DFT results

- Zr₃O₄ (I4̄m2, no. 119): DFT (r2SCAN) E_form -2.99 eV per atom
- SiTe (silicon monotelluride) (Cmc2₁, no. 36): r²SCAN+D4 E_form -0.03 eV per atom
- ordered InAs₀.₂P₀.₈ (I4̄, no. 82): r²SCAN+rVV10 E_form -0.35 eV per atom
- LiYFeH₆ (F4̄3m, no. 216): DFT (r2SCAN) E_form -0.54 eV per atom
- NaSr2C6S2 (P3m1): DFT (r2SCAN) E_form -0.87 eV per atom
- SrMgH₄ (Cmc2₁, no. 36): r²SCAN+rVV10 E_form -0.51 eV per atom
- GeSiTe₃ (R3̄, no. 148): r²SCAN+D4 E_form -0.07 eV per atom
- DyCu2Al3 (P6/mmm): DFT (r2SCAN) E_form -0.49 eV per atom
- MnFeCo₄GaSi (P4/mmm, no. 123): DFT (r2SCAN) E_form -0.36 eV per atom
- Mn₂As (dimanganese arsenide) (P4/nmm, no. 129): DFT (r2SCAN) E_form -0.36 eV per atom
- WO3 (Aea2): hybrid DFT (HSE06) E_form -2.11 eV per atom [expt.: WO3 (P21/c): formation enthalpy = -201.45 kcal/mol (298 K, yellow form)]
- Cd₃Sn (P6₃/mmc, no. 194): r²SCAN+rVV10 E_form 0.11 eV per atom
- Ba₃PbTe₄ (Cmcm, no. 63): r²SCAN+rVV10 E_form -1.68 eV per atom
- AlRuSbS2 (Pca21): r²SCAN+rVV10 E_form -0.68 eV per atom
- K₃TaO₄ (P2/c, no. 13): r²SCAN+rVV10 E_form -2.45 eV per atom
- hcp Ru (P63/mmc): DFT (r2SCAN) E_form 0.00 eV per atom
- DyGa₃ (R3̄m, no. 166): DFT (r2SCAN) E_form -0.58 eV per atom
- ScOF (Pca21): DFT (r2SCAN) E_form -4.06 eV per atom
- Nd₂WO₆ (neodymium oxytungstate) (C2/c, no. 15): r²SCAN+U E_form -3.22 eV per atom [expt.: formation enthalpy = -2831 kJ/mol, or -3.26 eV/atom]
- Bi2Cu3PdO7 (P2/m): DFT (r2SCAN) E_form -0.88 eV per atom
- BiSnSe₂ (P4/mmm, no. 123): r²SCAN+rVV10 E_form -0.28 eV per atom
- Al₂S₃ (aluminum sulfide) (Pna2₁, no. 33): DFT (r2SCAN) E_form -1.19 eV per atom [expt.: Al2S3 (P61): formation enthalpy = -172.9 kcal/mol, or -1.5 eV/atom (298 K, combustion microbomb calorimetry)]
- ZrMoO₂F₆ (Amm2, no. 38): r²SCAN+U+rVV10 E_form -3.10 eV per atom
- ordered SnTe₀.₅S₀.₅ (Pmn2₁, no. 31): DFT (r2SCAN) E_form -0.34 eV per atom